First-principles data

Task: estimate the SevenNet-l3i5 (machine-learned potential) result for ErAlH6 in R-3m.
Answer: bulk modulus 70 GPa

Task: estimate the DFT (LDA) result for tongbaite (Cr3C2).
Answer: density of states within about 0.4 eV of the Fermi level 0.701 states/eV per atom

Task: estimate the PBEsol+SOC result for trigonal Na2ThSb2 in P-3m1.
Answer: volume 30.9 Å³/atom

Q: What does MS-B86bl give for tetragonal CsRbCu2F6 in I422 (at 2 GPa)?
A: The volume is 16.0 Å³/atom.

Q: What does AM05 give for AgRu in P4/mmm?
A: The formation energy is 0.67 eV/atom.

Task: estimate the HSE06+D3 result for C7H6Cl4N2O2 in Cc (at 2 GPa).
Answer: lattice constant a 5.398 Å, lattice constant b 16.76 Å, lattice constant c 11.04 Å, density 1.942 g/cm³, mean distance to the nearest neighbour 1.264 Å and shortest distance from C to its first shell of neighbours 1.079 Å

Q: What does r2SCAN+D3(BJ)-ATM give for trigonal RhSn4 in P3121 (at 0.5 GPa)?
A: The theoretical band gap is 0.00 eV.

Task: estimate the DFT-PBEsol result for Mg2LaSmCu4 in P-6m2 (-0.5% uniaxial strain along [0001]).
Answer: mean transverse strain 0.189 %

Q: What does vdW-DF3-opt2 give for tetragonal SrRhHgGa2 in P4/mmm?
A: The density of states within about 0.2 eV of the Fermi level is 0.565 states/eV per atom.

Q: What does vdW-DF-cx give for rhombohedral InCuO in R-3m (remark: doubtful: the average over energy may be far from the value at the Fermi level itself, and can even change the other way)?
A: The density of states within about 0.4 eV of the Fermi level is 0.235 states/eV per atom.

Task: estimate the SOGGA result for orthorhombic VPd5 in Cmmm (-1.6% biaxial strain in the (100) plane).
Answer: density of states within about 0.2 eV of the Fermi level 1.000 states/eV per atom, spin polarisation near the Fermi level 14.88 %, largest spin moment on one atom 0.307 μB, energy relative to the unstrained cell 5.805 meV/atom and mean in-plane stress, positive in tension -4.286 GPa

Task: estimate the PBEsol+DMFT result for Ni3Sb4 in C2/m (at 5 GPa).
Answer: largest lasting moment of a d shell in the paramagnet 0.047 μB, largest instantaneous moment of a d shell 0.956 μB and mass enhancement of the quasiparticles 1.161

Q: What does MEAM (force field) give for tetragonal Fe2Co in I4/mmm?
A: The shear modulus (Hill average) is 85.35 GPa, the Young's modulus (Hill average) is 224.4 GPa, the Poisson's ratio (Hill average) is 0.314, the longitudinal speed of sound in a polycrystal is 6.235 km/s, the transverse speed of sound in a polycrystal is 3.244 km/s and the elastic Debye temperature is 476.8 K.

Q: What does DFT-HSE06 give for orthorhombic Rh3Co2 in Cmmm?
A: The magnetic moment is 1.51 μB/atom.

Q: What does HISS give for orthorhombic U3O8 in Cmmm (+0.75% biaxial strain in the (010) plane)?
A: The magnetic moment is 0.18 μB/atom.

Q: What does DFT-PBEsol give for BaPb5 in P6/mmm?
A: The volume is 31.9 Å³/atom.

Task: estimate the DFT-PBEsol result for Cs2ScBr5 in P4/mmm (on the lattice of Cs2ScCl5).
Answer: bulk modulus 23 GPa

Task: estimate the MACE-MPA-0 (machine-learned potential) result for trigonal ZnSnCl6 in P312.
Answer: elastic constant C44 9.46 GPa, Poisson's ratio (Hill average) 0.327, longitudinal speed of sound in a polycrystal 3.663 km/s, transverse speed of sound in a polycrystal 1.859 km/s and elastic Debye temperature 215.3 K

Task: estimate the PET-MAD-S 1.6 (machine-learned potential) result for Cd5S2SeTe2 in R-3m.
Answer: lowest optical phonon at the zone centre (negative if imaginary) 36.41 cm⁻¹

Q: What does DFT-PBEsol give for monoclinic AgCdGaTe3 in Cm (Cm order with 57% unlike pairs) (remark: doubtful: it relaxed to a cell whose proportions differ from the given one's by over 8%)?
A: The volume is 31.2 Å³/atom.

Task: estimate the DFT-r2SCAN result for orthorhombic Ag2HgPbS2Te2 in Aem2.
Answer: formation energy -0.14 eV/atom

Task: estimate the DFT-r2SCAN result for Ga4N2AsSb in P-4m2.
Answer: formation energy -0.06 eV/atom

Q: What does rVV10 give for rhombohedral CO2 in R-3c (at 1 GPa)?
A: The theoretical smallest direct gap is 6.436 eV.

Q: What does DFT-HSE06 give for RbAmO2F2 in R-3m (+1.5% biaxial strain in the (11-20) plane) (remark: doubtful)?
A: The theoretical band gap is 2.74 eV.

Q: What does TM give for hexagonal TeS in P63mc?
A: The volume is 38.1 Å³/atom.

Q: What does AM05 give for Ag5Al2 in C2/c?
A: The theoretical band gap is 0.00 eV.

Task: estimate the PET-OMAD-S (machine-learned potential) result for BaPdGa6 in P4/mmm (-1% biaxial strain in the (001) plane).
Answer: volume 19.6 Å³/atom

Task: estimate the DFT-HSE06 result for chalcopyrite AgAlSe2 in I-42d (+0.5% biaxial strain in the (001) plane).
Answer: lattice constant a 6.037 Å, lattice constant c 10.89 Å, density 4.900 g/cm³, mean distance to the nearest neighbour 2.468 Å, shortest distance from Ag to its first shell of neighbours 2.679 Å and longest distance from Ag to its first shell of neighbours 2.679 Å
As measured, unstrained AgAlSe2 (chalcopyrite, I-42d) has a = 5.968, c = 10.77 Å (298 K) and a density of 5.07 g/cm³ (X-ray).

Q: What does DFT-r2SCAN give for trigonal CrCdO6I in P-31c (spins alternating (0001) planes) (remark: doubtful)?
A: The theoretical band gap is 1.32 eV.

Q: What does DFT-HSE06 give for orthorhombic V2MoGe6 in C222?
A: The volume is 14.4 Å³/atom.

Q: What does DFT-r2SCAN give for hexagonal SrAuCu4 in P-6m2?
A: The theoretical band gap is 0.00 eV.

Q: What does vdW-DF3-opt2 give for tetragonal Ba4PbO5 in I4?
A: The theoretical band gap is 2.34 eV.